Calculated properties

crystal  symmetry  functional  result
tetragonal LaMo2O8Sr  I-4  r²SCAN+U shifted to the HSE06 gap  theoretical onset energy in excess of the band gap E_g 0.05 eV; energy at which direct absorption first reaches 10 per micrometre 4.56 eV; α_dir(589 nm) 0.22 per μm; theoretical maximum power conversion efficiency of a 0.5 μm thick solar cell from direct absorption 16.2 %
CaRuGa4  Pmma  r2SCAN  number of electrons in occupied 4d states per Ru atom 7.6; E_F-referenced center of mass of the occupied Ru 4d partial DOS -2.33 eV; number of electrons in occupied 4s states per Ga atom 1.1; E_F-referenced center of mass of the occupied Ga 4s partial DOS -6.22 eV; number of electrons in occupied 4p states per Ga atom 2.1; E_F-referenced center of mass of the occupied Ga 4p partial DOS -3.17 eV
orthorhombic MgH4C4O6  I222  r2SCAN  bulk modulus K 49 GPa
hexagonal Ba2Ga3In6  P-62m  r2SCAN  number of electrons in occupied 5p states per Ba atom 5.9; E_F-referenced center of mass of the occupied Ba 5p partial DOS -14.22 eV; number of electrons in occupied 5s states per In atom 1.2; E_F-referenced center of mass of the occupied In 5s partial DOS -5.63 eV; number of electrons in occupied 5p states per In atom 2.0; E_F-referenced center of mass of the occupied In 5p partial DOS -3.33 eV
orthorhombic Ga4LaMn  Cmcm  r2SCAN  closest Mn–Ga contact distance 2.49 Å; distance between nearest gallium atoms 2.56 Å; closest La–Ga contact distance 3.07 Å
monoclinic BaCaSb4  Pm  r²SCAN+rVV10  L* 75; CIELAB a* -3; b* value -3; C* (CIELAB color) 4
monoclinic Br3MoS  C2/c  r²SCAN+U+rVV10  magnetic moment 0.00 μB/atom
tetragonal BaRh2Sn2  I4/mmm  r2SCAN  average QTAIM atomic volume of Ba 26.7 Å3; average QTAIM atomic volume of Rh 22.5 Å3; average QTAIM atomic volume of Sn 24.9 Å3
orthorhombic BiCr2O8Sb  Cmmm  r²SCAN+U  number of electrons in occupied 6s states per Bi atom 1.0; barycentre of the filled part of the Bi 6s band referenced to the valence band edge E_v -10.02 eV; number of electrons in occupied 6p states per Bi atom 1.1; barycentre of the filled part of the Bi 6p band referenced to the valence band edge E_v -5.29 eV; number of electrons in occupied 3d states per Cr atom 4.0; barycentre of the filled part of the Cr 3d band referenced to the valence band edge E_v -2.28 eV
tetragonal Mg2Ni2Zn  P4/mbm  r2SCAN  cell volume per atom 14.8 Å³ per atom
monoclinic Cu4Si2Y3  C2/m  r2SCAN  width of the hyperbolic region 0.00 eV; mean ε2 over 800–2500 nm (interband only, no Drude term) 39
orthorhombic As2Ge2Zr5  Cmce  r2SCAN  small-sphere absorption in water over the 400–700 nm range 15 μm²/μm³; small-sphere absorption in water over the 700–1350 nm range 6.0 μm²/μm³